Simulation summary

TaNbO5 in P2/m, As substituting for O (site 5 of 6), 10% As by PBEsol (remark: doubtful) => M_tot per cell 0.143 μB, largest local spin magnetic moment μ_spin 0.050 μB
Sb2S3 in C2/m, neutral S-on-Sb antisite (3-fold site), 30-atom cell by PBE+D3 => M_tot per cell 1 μB, largest local spin magnetic moment μ_spin 0.300 μB
WSe2, Nb substituting for W in a sheet, 25% Nb by HSE06 (remark: doubtful) => M_tot per cell 0.333 μB, largest local spin magnetic moment μ_spin 0.100 μB
AlAsN2O in Cc, #9, substitutional Cd impurity at the Al site (Cd_Al), 1 in 6 by PBE+D3(BJ) => M_tot per cell 1 μB, largest local spin magnetic moment μ_spin 0.337 μB
ordered Mg0.25Zn0.75O in P3m1, #156, neutral Zn-site vacancy (V_Zn) (site 2 of 3), 32-atom cell by vdW-DF-C09 (remark: doubtful: the moment doesn't fit the electron count, so bands are partly filled on this k-mesh) => M_tot per cell 1.784 μB, largest local spin magnetic moment μ_spin 0.379 μB
TiSiC2 in P3m1, neutral Ti vacancy (site 1 of 3), 36-atom cell by PBE (remark: doubtful: the moment doesn't fit the electron count, so bands are partly filled on this k-mesh) => M_tot per cell 0.556 μB, largest local spin magnetic moment μ_spin 0.168 μB
indium arsenide in P3m1, #156, substitutional Fe impurity at the In site (Fe_In), 1 in 18 by PBEsol (remark: doubtful: the moment doesn't fit the electron count, so bands are partly filled on this k-mesh) => M_tot per cell 4.5 μB, largest local spin magnetic moment μ_spin 3.104 μB
Li2HgI4 in P-42m, #111, neutral I-site vacancy (V_I), 28-atom cell by LDA (remark: doubtful) => M_tot per cell 0.000 μB, largest local spin magnetic moment μ_spin 0.000 μB